* aqueous conversion of [Hf(H2NSO3)(OH)3(H2O)2] (distorted octahedral, singlet, ligand bound by 1 sulfuryl O) to [Hf(H2NSO3)(OH)3(H2O)3] (pentagonal bipyramidal, singlet, ligand bound by 1 sulfuryl O), balanced by liquid water; ligand, in any protonation state: sulfamate: LC-ωPBE-D3(BJ)/SMD//B3LYP-D4 with no outer waters (remark: not checked against measurements) standard Gibbs energy change (ΔG°, 25 °C) 35.2 kJ/mol
* amorphous-phase In₂O₃, In atom (bonded to 4 O; to 5 O without the defect; 2.53 Å from the defect) at an O vacancy (charge +2; the missing O was bonded to 4 In; nearest metals In at 2.5 Å, In at 2.6 Å, In at 2.6 Å, In at 2.8 Å and In at 3.3 Å): LAK on r2SCAN geometries (remark: such values missed their lab check, which had only other elements; a learned potential made the glass; the sign means little, as η is near 1) ¹¹⁵In nuclear quadrupole coupling constant (C_Q) 234 MHz
* low-density amorphous structure of InGaZnO₄ at 4.75 grams per cubic centimetre, H atom (neighbours Ga at 1.56 Å (which has 3 O); nearest O at 2.70 and 2.84 Å) at an O vacancy holding one H (charge 0; as H on metal; the missing O was bonded to 2 In and 1 Ga; nearest metals Ga at 1.7 Å, In at 2.7 Å, Zn at 3.3 Å, Ga at 3.3 Å and In at 3.4 Å): LAK on r2SCAN geometries (remark: a learned potential made the glass) s contribution to the local spin moment in the PAW sphere 0.001 electrons
* polar orthorhombic (Pca21) ZrO₂ with La on 6.25% of the cation sites and compensating vacancies on 1.56% of the O sites, zero pressure, single Zr₃₀La₂O₆₃ SQS realization, uniform (no nucleation or domain walls) switching through the tetragonal phase: r2SCAN (remark: the same calculation in r2SCAN+rVV10 missed its lab check; real films switch at far lower fields) forward intrinsic coercive field (maximum-slope estimate from the switching path) 7.1 MV/cm, ideal coercive field from the steepest point of the switching energy profile, backward 3.6 MV/cm
* OH-terminated anatase TiO₂(001) (4.7 terminal OH nm⁻²), surface O atom (bonded to Ti, and to Ti of the adsorbate; level with the adsorbate-free surface's top heavy atom; one of 2 alike) beside the adsorbed product of the step O-H* + O-TiCl3* → (O)2TiCl2* + HCl (earlier: TiCl4 binds at O-H and loses Cl as HCl), at a coverage of 0.78/nm²: r2SCAN on r2SCAN+rVV10 geometries (remark: the real surface's full reconstruction is left out; the product may have lower forms) ground-state Bader charge of O -1.07 e, Bader charge on O in the core-hole state, including the charge of the hole -0.68 e, initial-state ΔBE(O 1s) range across like atoms (max − min) 0.07 eV
* OH/H-terminated Si(100)-(2×1) (one of each per dimer, all OH on the same side of the dimer row), C atom (in C4F5; bonded to 2 C, and to Si of the surface) of reacted hexafluorobutadiene (split into C4F5 (on Si) and F (on Si)), at a coverage of 0.85/nm²: r2SCAN+rVV10 (remark: other products may be lower) lower end of the C–C bond-length range 1.33 Å, length of the longest carbon–carbon bond 1.45 Å, C–Si bond length to the surface 1.89 Å, Δz above the uppermost heavy atom of the adsorbate-free surface 0.4 Å
* bond scission of adsorbed CCH₂OH that gives CCHOH* and H* on ruthenium (0001): rev-vdW-DF2 dTS(C-H), breaking bond 1.51 Å, modulus of the imaginary harmonic frequency of the transition structure on a rigid slab 657 cm⁻¹, Bader charge on the adsorbate in the transition state (net) -0.46 e, zero-point vibrational energy correction to the forward reaction barrier -0.14 eV
* pseudomorphic cobalt on aluminum (110): r2SCAN+rVV10 epitaxial strain relative to fcc (110) at the same volume per atom (positive = tensile) 14.7 %
* gaseous SiF2(OtBu), name: (tert-butoxo)difluorosilicon: ωB97X-D3(BJ) smallest silicon–fluorine internuclear separation (central atom to ligand) 1.595 Å, longest center-to-ligand Si–F distance 1.605 Å, R_Si–O 1.618 Å, θ_F-Si-F 107 degrees, smallest fluorine–silicon–oxygen angle 106 degrees, widest angle at silicon between Si–F and Si–O bonds 111 degrees
* fcc nickel, substitutional titanium: PBEsol (remark: the same calculation in RPBE missed its lab check) V_rel 3.5 Å^3, dE_f/dε for biaxial strain in the (111) plane, tension positive -70 meV/%, dE_f/dε (uniaxial stress ∥ [100], tensile ε > 0) -14 meV/%
* SiH(NMe2)3 adsorbed on bare β-Ga2O3(010), associative (non-dissociative) adsorption at 0.73 nm⁻²: r2SCAN+rVV10 (remark: the surface is metastable, as it has a lower form; at best metastable, as a reacted form is lower in r2SCAN+rVV10) closest bonding distance of adsorbate N to surface Ga 1.95 Å, closest bonding distance of adsorbate Si to surface O 1.82 Å, largest Si-N bond length change upon adsorption 0.217 Å, largest C-N bond length change upon adsorption 0.051 Å, largest Si-H bond length change upon adsorption 0.032 Å
* OH-containing amorphous SiO₂ (OH/Si molar ratio 1/6, cell composition Si₃₆O₇₅H₆), reaction Si-O + H2O → Si-OH + H-O of one molecule with one Si-O bond, attack at the Si of one SiO4 unit, 1.62 Å bond picked for low final-state energy, leaving O shared by 2 Si with a bridging angle of 152°: r2SCAN+rVV10 (remark: the glass is a bond-switching model) theoretical Γ-point band gap of the cell before the molecule is introduced 6.28 eV, theoretical band gap Eg of the simulation cell (Γ point, pre-reactive complex) 6.06 eV, theoretical HOMO–LUMO gap of the transition-state cell at Γ 5.96 eV, theoretical supercell band gap at Γ in the product state 6.16 eV
* IF5 adsorbed on bare Cu(111), coverage 1.14 per nm², intact: r2SCAN+rVV10 (remark: this method missed its lab check; partly dissociated, with a bond stretched by over 18%) energy of adsorption, negative when adsorption is favorable -2.78 eV
* 3C-silicon carbide, strontium substituting for silicon: r2SCAN (remark: this charge state isn't settled) Bader charge of the Sr atom in charge state +2 1.40 e
* gaseous RuOCl⁺, singlet, cation of: chlorooxoruthenium: ωB97X-D3(BJ) zero-point energy correction 0.115 eV
* gaseous SiF2(OH), name: difluoro(hydroxo)silicon: PBE0-D3(BJ)//ωB97X-D3(BJ) (remark: not checked against measurements) vertical ionization potential 9.84 eV, adiabatic ionization energy 8.34 eV, vertical electron affinity EA_v 1.16 eV, adiabatic electron affinity 1.91 eV, VDE (anion) 2.82 eV